H-covered Ge(100)-p(2×1) with all dimers doubly occupied (one H per dimer Ge), C atom (in C2H6Al; bonded to 3 H and Al; one of 2 alike) of the adsorbed product of the step Ge-H* + AlMe3 → Ge-AlMe2* + CH4, coverage 0.78 per nm²
functional: r²SCAN on r²SCAN+rVV10 geometries
remark: the product may have lower forms
Bader charge of C (ground state): -0.66 e
Bader charge of C (with the core hole, counting its charge): -1.38 e
adsorbate's gain of Bader electrons with the core hole (which overstates the charge transfer): 0.25

hexagonal close-packed Ti, He_i center, in the lowest form on its migration path
functional: RPBE
remark: a rival form or path lies close; the same calculation in PBEsol missed its lab check
relaxation volume: 7.7 Å³

the reaction Co(CH2CHCH2)(CO)3* → Co(CO)3* + CH2CHCH2* on Si-terminated CoSi2(111) precovered with 6.1 Co per nm², 1.49 nm² cell
functional: rev-vdW-DF2
remark: this method missed its lab check on clean surfaces' barriers; the barrier may be far too high, as the path may not begin at the reactant's lowest pose; a lower path, on which other bonds change too, may exist; only an estimate, as no saddle converged; it binds differently on the clean surface; the clean surface's value is doubtful
energy of the transition state less that on the clean surface, both relative to the gas: -2.09 eV

fluorinated monoclinic HfO2(001), with 7.6 bridging F per nm², surface Hf atom (bonded to 4 O and 2 F, and to N of the adsorbate; 0.9 Å below the adsorbate-free surface's top heavy atom) beside intact adsorbed SiMe3(NMe2), coverage 0.95 per nm²
functional: r²SCAN on r²SCAN+rVV10 geometries
remark: one of several forms of this termination; the surface is metastable, as it has a lower form
Bader charge of Hf (ground state): 2.66 e
Bader charge of Hf (with the core hole, counting its charge): 2.79 e